Task: estimate the DFT-PBEsol result for Ti2VSi2 (space group P4/mbm) (-1% uniaxial strain along [110]) (remark: without LO-TO splitting).
Answer: highest zone-center phonon frequency 496 cm⁻¹

Q: What does DFT-r2SCAN give for trigonal PbCdSnSe3 (space group No. 156) (on the lattice of PbCdSnS3) (remark: without LO-TO splitting)?
A: The highest zone-center phonon frequency is 185 cm⁻¹.

Q: What does DFT-HSE06 give for trigonal TaPd2P2 (space group No. 164) (remark: without LO-TO splitting)?
A: The highest zone-center phonon frequency is 347 cm⁻¹.

Task: estimate the HSE12s result for orthorhombic VWAuPt (space group No. 47) (remark: without LO-TO splitting).
Answer: highest zone-center phonon frequency 234 cm⁻¹

Q: What does HSE12s give for tetragonal Cs2SrSnTe4 (space group No. 121) (remark: without LO-TO splitting)?
A: The highest zone-center phonon frequency is 187 cm⁻¹.

Task: estimate the DFT-r2SCAN result for orthorhombic InGaB2N4 (space group No. 38) (+1.2% uniaxial strain along [010]) (remark: without LO-TO splitting).
Answer: highest zone-center phonon frequency 938 cm⁻¹

Task: estimate the DFT-r2SCAN result for rhombohedral MgGa2HfO6 (space group No. 146) (-1.2% uniaxial strain along [11-20]) (remark: without LO-TO splitting).
Answer: highest zone-center phonon frequency 695 cm⁻¹

Q: What does DFT-HSE06 give for Ag2TeI4 (space group I4/m) (+0.8% biaxial strain in the (100) plane) (remark: without LO-TO splitting)?
A: The highest zone-center phonon frequency is 130 cm⁻¹.

Task: estimate the r²SCAN+D3(BJ) result for trigonal VMo3S2Se6 (space group No. 156) (remark: without LO-TO splitting).
Answer: highest zone-center phonon frequency 437 cm⁻¹

Q: What does DFT-r2SCAN give for NaInAs2O7 (space group C2) (remark: without LO-TO splitting)?
A: The highest zone-center phonon frequency is 909 cm⁻¹.

Task: estimate the DFT-PBEsol result for trigonal CsRb2ScP2O8 (space group No. 164) (remark: without LO-TO splitting).
Answer: highest zone-center phonon frequency 1113 cm⁻¹

Q: What does DFT-PBEsol give for tetragonal La2PdCu (space group No. 123) (remark: without LO-TO splitting)?
A: The highest zone-center phonon frequency is 112 cm⁻¹.

Task: estimate the HSE12s result for tetragonal Ca2GaSn (space group No. 123) (remark: without LO-TO splitting).
Answer: highest zone-center phonon frequency 208 cm⁻¹

Q: What does PET-OMat-S (machine-learned potential) give for orthorhombic ZrCu2Ni2Ga (space group No. 44) (+1% biaxial strain in the (001) plane) (remark: without LO-TO splitting)?
A: The highest zone-center phonon frequency is 355 cm⁻¹.

Task: estimate the optPBE-vdW result for tetragonal Mn2GaSi (space group No. 123) (on the lattice of Mn2AlSi) (remark: without LO-TO splitting).
Answer: highest zone-center phonon frequency 310 cm⁻¹

Task: estimate the DFT-PBEsol result for rhombohedral Hf2PdN (space group No. 166) (remark: without LO-TO splitting).
Answer: highest zone-center phonon frequency 535 cm⁻¹

Q: What does rVV10 give for orthorhombic Au3SF2 (space group No. 71) (+2.4% uniaxial strain along [100]) (remark: without LO-TO splitting)?
A: The highest zone-center phonon frequency is 302 cm⁻¹.

Task: estimate the MACE-MPA-0 (machine-learned potential) result for tetragonal rubidium aluminate (space group No. 122) (remark: without LO-TO splitting).
Answer: highest zone-center phonon frequency 845 cm⁻¹

Q: What does PBEsol0 give for trigonal BaZrSb2O8 (space group No. 164) (on the lattice of BaZrP2O8) (remark: without LO-TO splitting)?
A: The highest zone-center phonon frequency is 1131 cm⁻¹.

Task: estimate the DFT-PBEsol result for cubic FeNbF6 (space group No. 225) (remark: without LO-TO splitting).
Answer: highest zone-center phonon frequency 556 cm⁻¹

Task: estimate the DFT-HSE06 result for AgIn2AsS2 (space group I-4m2) (at 1 GPa) (remark: without LO-TO splitting).
Answer: highest zone-center phonon frequency 304 cm⁻¹

Task: estimate the DFT-PBEsol result for CaMgSeS (space group Amm2) (-2.4% uniaxial strain along [010]) (remark: without LO-TO splitting).
Answer: highest zone-center phonon frequency 352 cm⁻¹

Q: What does MACE-MPA-0 (machine-learned potential) give for cubic TiTaMnIr (space group No. 216) (remark: without LO-TO splitting)?
A: The highest zone-center phonon frequency is 249 cm⁻¹.

Task: estimate the PET-OMat-S (machine-learned potential) result for HfNbC (space group Pmn21) (remark: without LO-TO splitting).
Answer: highest zone-center phonon frequency 641 cm⁻¹